With r2SCAN+U, we obtain for ThMnI6 in R-3, rhombohedral a density of 4.44 g/cm3 and an energy above the convex hull of competing phases of 30 meV per atom. Calculations on Ta2CaLi2O7 in Cmcm, orthorhombic with r²SCAN yield a ΔH_f of -3.04 eV per atom. Calculations on KBiFe2O5 in P4/mmm with r2SCAN+U yield a ΔH_f of -1.64 eV per atom. Calculations on NaAlSe2 in I4/mcm with r²SCAN yield a density of 3.74 g/cm3, an energy above the convex hull of competing phases of 21 meV per atom and a cohesive energy per atom of 3.64 eV per atom. Calculations on Ir2La7P6 in P-3m1, trigonal with PBEsol yield a ΔH_f of -1.33 eV per atom. Calculations on SiH3Cl (chlorosilane) in Cmc21, orthorhombic with r2SCAN+D4 yield a ΔH_f of -0.37 eV per atom. With r²SCAN, we obtain for Sr2GeTcO6 in P21/c a density of 6.26 g/cm3, an energy above the convex hull of competing phases of 51 meV per atom and a cohesive energy per atom of 5.50 eV per atom. With r2SCAN+U, we obtain for CoZnLa2O6 in R-3, rhombohedral a ΔH_f of -2.59 eV per atom. With r2SCAN+U, we obtain for brownmillerite-type Co2Ca2O5 in Ima2, orthorhombic a density of 4.32 g/cm3, an energy above the convex hull of competing phases of 71 meV per atom and a DOS at E_F of 0.09 per eV per atom. With r2SCAN+rVV10, we obtain for Hg2CsSe3 in C2, monoclinic a first-step gravimetric O2 capacity of 0.6 %. With HSE06, we obtain for LiSrAlF6 in P-31c a ΔH_f of -3.74 eV per atom. With r²SCAN, we obtain for Zr2BiTe in P-6m2 a volume per atom of 25.4 Å^3/atom.